At the BEEF-vdW on rev-vdW-DF2 geometries level, an ordered monolayer of the amine C12H27N (R-NH2 → RNH2*, R = dodecyl) on pristine Pt(111) (5 molecules per nm², 1 per cell) (remark: this kind of calculation missed its lab check; such changes were mostly too negative) shows a ΔWF upon coating of -3.59 eV.
According to rev-vdW-DF2, an ordered monolayer of the phosphonic acid C6H6F9O3P (R-PO(OH)2 → RPO3H* + H*, R = 1H,1H,2H,2H-perfluorohexyl, H* on a surface anion) on bare rutile TiO2(110) (3.49 molecules per nm², 2 per cell) (remark: this kind of calculation missed its lab check; sensitive to the slab's thickness; such changes were mostly too negative; protons moved, so the layer isn't quite the equation's product) has a surface-dipole contribution to the work function change on coating (vacuum-level step, no band bending) of 0.10 eV.
According to BEEF-vdW on rev-vdW-DF2 geometries, an ordered monolayer of the phosphonic acid C10H6F17O3P (R-PO(OH)2 → RPO3H* + H*, R = 1H,1H,2H,2H-perfluorodecyl, H* on a surface anion) on bare wurtzite ZnO(10-10) (2.39 molecules per nm², 2 per cell) (remark: this kind of calculation missed its lab check; such changes were mostly too negative) has a surface-dipole contribution to the work function change on coating (vacuum-level step, no band bending) of 0.30 eV.
At the rev-vdW-DF2 level, an ordered monolayer of the phosphonic acid C6H2F5O3P (R-PO(OH)2 → RPO3H* + ½ H2, R = pentafluorophenyl) on pristine Ru(0001) (2.65 molecules per nm², 1 per cell) (remark: this kind of calculation missed its lab check; such changes were mostly too negative) shows a ΔWF upon coating of -0.76 eV.
According to r2SCAN+rVV10 on rev-vdW-DF2 geometries, an ordered monolayer of the sulfonic acid C18H38O3S (R-SO3H → RSO3* + H*, R = octadecyl, H* on a surface anion) on bare tetragonal SrTiO3(001), SrO-ended (3.3 molecules per nm², 1 per cell) (remark: this kind of calculation missed its lab check; such changes were mostly too negative) has a surface-dipole contribution to the work function change on coating (vacuum-level step, no band bending) of 1.34 eV.
At the optB88-vdW on rev-vdW-DF2 geometries level, an ordered monolayer of the aminosilane C16H37NSi (O-H* + R-SiMe2(NMe2) → O-SiMe2R* + HNMe2, R = dodecyl) on OH-terminated 4H-SiC(0001), one OH per outermost Si atom (2.04 molecules per nm², 1 per cell) (remark: this kind of calculation missed its lab check; on the hexagonally stacked one of this polytype's two terraces; such changes were mostly too negative; the uncoated slab has two close forms, which differ in work function) shows a surface-dipole contribution to the work function change on coating (vacuum-level step, no band bending) of 0.06 eV.
At the optB88-vdW on rev-vdW-DF2 geometries level, an ordered monolayer of the phosphonic acid C18H39O3P (R-PO(OH)2 → RPO3* + H2, R = octadecyl) on pristine Ag(111) (3.47 molecules per nm², 1 per cell) (remark: this kind of calculation missed its lab check; such changes were mostly too negative; noisy by about 0.05 eV) shows a ΔWF upon coating of 0.14 eV.
According to rev-vdW-DF2, an ordered monolayer of the thiol C11H25NS (R-SH → RS* + ½ H2, R = 11-aminoundecyl) on pristine Cu(100) (4.51 molecules per nm², 2 per cell) (remark: this kind of calculation missed its lab check; without the metal adatoms that real thiolates bind; such changes were mostly too negative) has a ΔWF upon coating of -2.18 eV.
According to r2SCAN+rVV10 on rev-vdW-DF2 geometries, an ordered monolayer of the carboxylic acid C7H5F9O2 (R-COOH → RCOO* + H*, R = 1H,1H,2H,2H-perfluorohexyl, H* on a surface anion) on pristine (0001) face of the α polymorph of Al2O3 (2.04 molecules per nm², 2 per cell) (remark: this kind of calculation missed its lab check; such changes were mostly too negative; includes a rearrangement of the surface; a surface atom has sunk, which raises the work function, and another form may be as low) has a surface-dipole contribution to the work function change on coating (vacuum-level step, no band bending) of -0.26 eV.
At the r2SCAN+rVV10 on rev-vdW-DF2 geometries level, an ordered monolayer of the carboxylic acid C9H18O2 (R-COOH → RCOO* + ½ H2, R = octyl) on bare ZrN(100) surface (3.18 molecules per nm², 1 per cell) (remark: this kind of calculation missed its lab check; such changes were mostly too negative) shows a ΔWF upon coating of 0.17 eV.
According to rev-vdW-DF2, an ordered monolayer of the alcohol C10H5F17O (R-OH → RO* + H*, R = 1H,1H,2H,2H-perfluorodecyl, H* on a surface anion) on bare rutile SnO2(110) (3.11 molecules per nm², 2 per cell) (remark: this kind of calculation missed its lab check; sensitive to the slab's thickness; such changes were mostly too negative) has a surface-dipole contribution to the work function change on coating (vacuum-level step, no band bending) of 0.08 eV.
At the optB88-vdW on rev-vdW-DF2 geometries level, an ordered monolayer of C6H6O (R-OH → RO* + H*, R = phenyl, H* on a surface anion) on clean hexagonal La2O3(0001) (3.74 molecules per nm², 2 per cell) (remark: this kind of calculation missed its lab check; such changes were mostly too negative; includes a rearrangement of the surface) shows a surface-dipole contribution to the work function change on coating (vacuum-level step, no band bending) of -0.72 eV.
According to BEEF-vdW on rev-vdW-DF2 geometries, an ordered monolayer of the thiol C10H5F17S (R-SH → RS* + ½ H2, R = 1H,1H,2H,2H-perfluorodecyl) on pristine Re(0001) (2.54 molecules per nm², 1 per cell) (remark: this kind of calculation missed its lab check; such changes were mostly too negative) has a ΔWF upon coating of -0.61 eV.
According to rev-vdW-DF2, an ordered monolayer of the phosphonic acid C8H19O3P (R-PO(OH)2 → RPO3H* + ½ H2, R = octyl) on bare TiC(100) surface (3.57 molecules per nm², 1 per cell) (remark: this kind of calculation missed its lab check; such changes were mostly too negative) has a ΔWF upon coating of -0.18 eV.
At the r2SCAN+rVV10 on rev-vdW-DF2 geometries level, an ordered monolayer of the thiol C10H5F17S (R-SH → RS* + ½ H2, R = 1H,1H,2H,2H-perfluorodecyl) on pristine Ti(0001) (2.25 molecules per nm², 1 per cell) (remark: this kind of calculation missed its lab check; r2SCAN+rVV10's magnetism here may be an artefact; such changes were mostly too negative; without spin, though the layer may be magnetic) shows a ΔWF upon coating of -0.97 eV.
According to optB88-vdW on rev-vdW-DF2 geometries, an ordered monolayer of the thiol C11H22S (R-SH → RS* + H*, R = undec-10-enyl, H* on a surface anion) on bare GaN(10-10) surface (3.04 molecules per nm², 1 per cell) (remark: this kind of calculation missed its lab check; such changes were mostly too negative) has a surface-dipole contribution to the work function change on coating (vacuum-level step, no band bending) of 0.00 eV.
At the r2SCAN+rVV10 on rev-vdW-DF2 geometries level, an ordered monolayer of the thiol C18H38S (R-SH → RS* + ½ H2, R = octadecyl) on pristine W(110) (4.04 molecules per nm², 2 per cell) (remark: this kind of calculation missed its lab check; such changes were mostly too negative) shows a ΔWF upon coating of -2.30 eV.
At the BEEF-vdW on rev-vdW-DF2 geometries level, an ordered monolayer of the silanetriol C11H27NO3Si (O-H* + R-Si(OH)3 → O-Si(OH)2R* + H2O, R = 11-aminoundecyl) on (0001) surface of β-Si3N4 with OH and NH coverages of 6.0 and 6.0 nm⁻² (4 molecules per nm², 2 per cell) (remark: this kind of calculation missed its lab check; such changes were mostly too negative; the silanes aren't cross-linked) shows a surface-dipole contribution to the work function change on coating (vacuum-level step, no band bending) of -1.20 eV.
According to optB88-vdW on rev-vdW-DF2 geometries, an ordered monolayer of the phosphonic acid C12H24F3O3P (R-PO(OH)2 → RPO3H* + ½ H2, R = 12,12,12-trifluorododecyl) on pristine Au(111) (3.43 molecules per nm², 1 per cell) (remark: this kind of calculation missed its lab check; such changes were mostly too negative; noisy by about 0.05 eV; without the herringbone reconstruction) has a ΔWF upon coating of -0.03 eV.
At the r2SCAN+rVV10 on rev-vdW-DF2 geometries level, an ordered monolayer of the thiol C8H18S (R-SH → RS* + H*, R = octyl, H* on a surface anion) on bare rutile GeO2(110) (2.8 molecules per nm², 1 per cell) (remark: this kind of calculation missed its lab check; sensitive to the slab's thickness; such changes were mostly too negative) shows a surface-dipole contribution to the work function change on coating (vacuum-level step, no band bending) of -1.80 eV.
According to r2SCAN+rVV10 on rev-vdW-DF2 geometries, an ordered monolayer of the silanetriol C8H20O3Si (O-H* + R-Si(OH)3 → O-Si(OH)2R* + H2O, R = octyl) on hydroxylated monoclinic ZrO2(-111), with 4.5 bridging OH per nm² (2.25 molecules per nm², 1 per cell) (remark: this kind of calculation missed its lab check; such changes were mostly too negative; the silanes aren't cross-linked; protons moved, so the layer isn't quite the equation's product; includes a rearrangement of the surface) has a surface-dipole contribution to the work function change on coating (vacuum-level step, no band bending) of -0.58 eV.
At the rev-vdW-DF2 level, an ordered monolayer of the thiol C12H26S (R-SH → RS* + ½ H2, R = dodecyl) on bare β-Mo2N(001) (5.54 molecules per nm², 1 per cell) (remark: this kind of calculation missed its lab check; r2SCAN+rVV10's magnetism here may be an artefact; such changes were mostly too negative) shows a ΔWF upon coating of -0.71 eV.
At the BEEF-vdW on rev-vdW-DF2 geometries level, an ordered monolayer of the amine C6H7N (R-NH2 → RNH2*, R = phenyl) on bare Ga2O3(010) in its β phase (1.46 molecules per nm², 1 per cell) (remark: this kind of calculation missed its lab check; such changes were mostly too negative) shows a surface-dipole contribution to the work function change on coating (vacuum-level step, no band bending) of -1.59 eV.
At the r2SCAN+rVV10 on rev-vdW-DF2 geometries level, an ordered monolayer of the amine C6H7N (R-NH2 → RNH2*, R = phenyl) on bare Rh(111) (4.02 molecules per nm², 2 per cell) (remark: this kind of calculation missed its lab check; such changes were mostly too negative) shows a ΔWF upon coating of -2.49 eV.